Task: estimate the vdW-DF-C09 result for Hf$_{2}$ZrS$_{4}$Te$_{2}$ (C2/m, monoclinic).
Answer: cell volume per atom 25.0 Å³/atom

Task: estimate the GGA-PBEsol result for Sb substituting for Si (site 1 of 4) in Sn2Si4C5Ge (Cm) (1 in 12).
Answer: average DOS within approximately ±0.4 eV of the Fermi level 0.127 states/eV per atom

Task: estimate the GGA-PBEsol result for a boron dopant on a carbon site in Si$_{9}$C (R3m, rhombohedral) (1 out of 4).
Answer: lattice constant a 3.691 Å, length of lattice vector c 46.06 Å, average distance from the dopant site to its nearest neighbor 2.000 Å and relative variation of the volume per atom 0.278 %

Q: What does GGA-PBEsol give for a sulfur dopant on a phosphorus site in Y$_{2}$PCl$_{3}$ (P4/mmm, tetragonal) (1 out of 4)?
A: The lattice constant a is 5.456 Å, the length of lattice vector c is 5.228 Å, the mean distance between the dopant and its 4 nearest neighbours is 2.769 Å and the relative variation of the volume per atom is -0.606 %.

Q: What does PET-OMAD-S (machine-learned potential) give for a tellurium dopant on a sulfur site in a sheet of TiSSe (1 out of 12)?
A: The substitutional energy is 0.99 eV.

Q: What does LDA give for the Ni$_{2}$GeSi (010) surface (P2$_{1}$/m, monoclinic) (t$_{film}$ = 10.1 Å)?
A: The average DOS within approximately ±0.2 eV of the Fermi level is 0.365 states/eV per atom.

Q: What does GGA-PBEsol give for a sheet of Pb$_{2}$SeS?
A: The electron affinity (EA) is 3.13 eV.

Q: What does r²SCAN give for the (100) surface of TiSi (Cmmm) (3.6 Å film)?
A: The specific surface energy is 1.65 J m⁻².